First-principles data

B1 VC
functional: PBEsol
DOS within ~0.2 eV of EF: 0.550 states/eV per atom
Fermi-surface average of vF: 4.765 10⁵ m/s
isotropic shear modulus μ (Hill approximation): 229.1 GPa
Young's modulus (Voigt–Reuss–Hill average): 558.5 GPa
stiffness matrix element C11: 709.8 GPa
stiffness matrix element C12: 142.3 GPa
observed: shear modulus 159 GPa, Young's modulus 434 GPa (297 K)

BaSeO4 in F-43m, No. 216, at 10 GPa
functional: HSE06@PBE
calculated minimum direct band gap: 5.471 eV

InTe, two-dimensional structure, +1% biaxial strain in its plane
functional: PBE
lowest Γ-point phonon frequency excluding acoustic modes (imaginary reported as negative): 31.10 cm⁻¹

Ge2ZrSiO6 in Pmm2
functional: r2SCAN
ΔHf: -2.15 eV per atom